Simulation summary

Formula	Symmetry	Theory	Remark	Result
HgMgS2	P-4m2, tetragonal	r²SCAN	-	lattice thermal conductivity along a at 300 K by the Boltzmann equation in r2SCAN 3.07 W/(m K); lattice thermal conductivity along b at 300 K by the Boltzmann equation in r2SCAN 3.07 W/(m K); lattice thermal conductivity along c at 300 K by the Boltzmann equation in r2SCAN 1.39 W/(m K); free path beyond which half of the heat is carried at 300 K by the Boltzmann equation in r2SCAN 9.5 nm; mean lattice thermal conductivity with one isotope of each element at 300 K by the Boltzmann equation in r2SCAN 2.54 W/(m K); share of the heat-carrying phonons' scattering that is by four-phonon collisions at 300 K by the Boltzmann equation in r2SCAN 30.7 %
NiBi2O6	P4_2/mnm, tetragonal	r²SCAN	without scattering by electrons or spins	lattice thermal conductivity along a at 300 K by the Boltzmann equation in r2SCAN 9.68 W/(m K); lattice thermal conductivity along b at 300 K by the Boltzmann equation in r2SCAN 9.68 W/(m K); lattice thermal conductivity along c at 300 K by the Boltzmann equation in r2SCAN 10.01 W/(m K); mean lattice thermal conductivity with one isotope of each element at 300 K by the Boltzmann equation in r2SCAN 9.81 W/(m K); lattice thermal conductivity in its best direction at 300 K by the Boltzmann equation in r2SCAN 10.01 W/(m K)
Li2BaGeSe4	I-42m	r²SCAN	-	lattice thermal conductivity along a at 300 K by the Boltzmann equation in r2SCAN 2.42 W/(m K); lattice thermal conductivity along b at 300 K by the Boltzmann equation in r2SCAN 2.42 W/(m K); lattice thermal conductivity along c at 300 K by the Boltzmann equation in r2SCAN 2.09 W/(m K); free path beyond which half of the heat is carried at 300 K by the Boltzmann equation in r2SCAN 17.9 nm; mean lattice thermal conductivity with one isotope of each element at 300 K by the Boltzmann equation in r2SCAN 2.35 W/(m K); share of the heat-carrying phonons' scattering that is by four-phonon collisions at 300 K by the Boltzmann equation in r2SCAN 7.3 %
Lu2SeS2	Immm	r²SCAN+rVV10	-	lattice thermal conductivity along a at 300 K by the Boltzmann equation in r2SCAN 8.66 W/(m K); lattice thermal conductivity along b at 300 K by the Boltzmann equation in r2SCAN 7.84 W/(m K); lattice thermal conductivity along c at 300 K by the Boltzmann equation in r2SCAN 4.84 W/(m K); free path beyond which half of the heat is carried at 300 K by the Boltzmann equation in r2SCAN 79.3 nm; mean lattice thermal conductivity with one isotope of each element at 300 K by the Boltzmann equation in r2SCAN 7.16 W/(m K); share of the heat-carrying phonons' scattering that is by four-phonon collisions at 300 K by the Boltzmann equation in r2SCAN 13.2 %
Ga4Sr3O9	P-1, triclinic	r²SCAN	-	lattice thermal conductivity along a at 300 K by the Boltzmann equation in r2SCAN 1.85 W/(m K); lattice thermal conductivity along b at 300 K by the Boltzmann equation in r2SCAN 2.34 W/(m K); lattice thermal conductivity along c at 300 K by the Boltzmann equation in r2SCAN 2.22 W/(m K); free path beyond which half of the heat is carried at 300 K by the Boltzmann equation in r2SCAN 24.2 nm; mean lattice thermal conductivity with one isotope of each element at 300 K by the Boltzmann equation in r2SCAN 2.12 W/(m K); share of the heat-carrying phonons' scattering that is by four-phonon collisions at 300 K by the Boltzmann equation in r2SCAN 18.9 %
CdCu2GeSeS3	Cm, monoclinic	r²SCAN	-	lattice thermal conductivity along a at 300 K by the Boltzmann equation in r2SCAN 4.82 W/(m K); lattice thermal conductivity along b at 300 K by the Boltzmann equation in r2SCAN 4.47 W/(m K); lattice thermal conductivity along c at 300 K by the Boltzmann equation in r2SCAN 3.93 W/(m K); free path beyond which half of the heat is carried at 300 K by the Boltzmann equation in r2SCAN 130.8 nm; mean lattice thermal conductivity with one isotope of each element at 300 K by the Boltzmann equation in r2SCAN 4.25 W/(m K); share of the heat-carrying phonons' scattering that is by four-phonon collisions at 300 K by the Boltzmann equation in r2SCAN 15.1 %
ZnBa2S3	Pnma, orthorhombic	r²SCAN+rVV10	-	lattice thermal conductivity along a at 300 K by the Boltzmann equation in r2SCAN 2.17 W/(m K); lattice thermal conductivity along b at 300 K by the Boltzmann equation in r2SCAN 2.57 W/(m K); lattice thermal conductivity along c at 300 K by the Boltzmann equation in r2SCAN 1.90 W/(m K); free path beyond which half of the heat is carried at 300 K by the Boltzmann equation in r2SCAN 32.6 nm; mean lattice thermal conductivity with one isotope of each element at 300 K by the Boltzmann equation in r2SCAN 2.23 W/(m K); share of the heat-carrying phonons' scattering that is by four-phonon collisions at 300 K by the Boltzmann equation in r2SCAN 4.2 %
brownmillerite Sr2In2O5	Ima2	r²SCAN	-	lattice thermal conductivity along a at 300 K by the Boltzmann equation in r2SCAN 2.39 W/(m K); lattice thermal conductivity along b at 300 K by the Boltzmann equation in r2SCAN 2.50 W/(m K); lattice thermal conductivity along c at 300 K by the Boltzmann equation in r2SCAN 2.60 W/(m K); free path beyond which half of the heat is carried at 300 K by the Boltzmann equation in r2SCAN 28.9 nm; mean lattice thermal conductivity with one isotope of each element at 300 K by the Boltzmann equation in r2SCAN 2.50 W/(m K); share of the heat-carrying phonons' scattering that is by four-phonon collisions at 300 K by the Boltzmann equation in r2SCAN 8.4 %
vysotskite (PdS)	P42/m	r²SCAN	-	lattice thermal conductivity along a at 300 K by the Boltzmann equation in r2SCAN 23.61 W/(m K); lattice thermal conductivity along b at 300 K by the Boltzmann equation in r2SCAN 23.61 W/(m K); lattice thermal conductivity along c at 300 K by the Boltzmann equation in r2SCAN 18.15 W/(m K); free path beyond which half of the heat is carried at 300 K by the Boltzmann equation in r2SCAN 151.0 nm; mean lattice thermal conductivity with one isotope of each element at 300 K by the Boltzmann equation in r2SCAN 23.87 W/(m K); share of the heat-carrying phonons' scattering that is by four-phonon collisions at 300 K by the Boltzmann equation in r2SCAN 13.6 %
Nd3NSe3	Pnma, orthorhombic	r²SCAN	-	lattice thermal conductivity along a at 300 K by the Boltzmann equation in r2SCAN 1.39 W/(m K); lattice thermal conductivity along b at 300 K by the Boltzmann equation in r2SCAN 3.02 W/(m K); lattice thermal conductivity along c at 300 K by the Boltzmann equation in r2SCAN 0.95 W/(m K); free path beyond which half of the heat is carried at 300 K by the Boltzmann equation in r2SCAN 12.6 nm; mean lattice thermal conductivity with one isotope of each element at 300 K by the Boltzmann equation in r2SCAN 1.82 W/(m K); share of the heat-carrying phonons' scattering that is by four-phonon collisions at 300 K by the Boltzmann equation in r2SCAN 6.0 %
SnAl2MgN4	I-42m, tetragonal	r²SCAN	-	lattice thermal conductivity along a at 300 K by the Boltzmann equation in r2SCAN 72.67 W/(m K); lattice thermal conductivity along b at 300 K by the Boltzmann equation in r2SCAN 72.67 W/(m K); lattice thermal conductivity along c at 300 K by the Boltzmann equation in r2SCAN 78.98 W/(m K); free path beyond which half of the heat is carried at 300 K by the Boltzmann equation in r2SCAN 372.1 nm; mean lattice thermal conductivity with one isotope of each element at 300 K by the Boltzmann equation in r2SCAN 82.55 W/(m K); share of the heat-carrying phonons' scattering that is by four-phonon collisions at 300 K by the Boltzmann equation in r2SCAN 1.8 %
SiS	Cmc2_1, orthorhombic	r²SCAN+D4	-	lattice thermal conductivity along a at 300 K by the Boltzmann equation in r2SCAN 16.13 W/(m K); lattice thermal conductivity along b at 300 K by the Boltzmann equation in r2SCAN 0.88 W/(m K); lattice thermal conductivity along c at 300 K by the Boltzmann equation in r2SCAN 14.31 W/(m K); share of the heat-carrying phonons' scattering that is by four-phonon collisions at 300 K by the Boltzmann equation in r2SCAN 23.7 %; free path beyond which half of the heat is carried at 300 K by the Boltzmann equation in r2SCAN 17.3 nm; mean lattice thermal conductivity with one isotope of each element at 300 K by the Boltzmann equation in r2SCAN 10.56 W/(m K)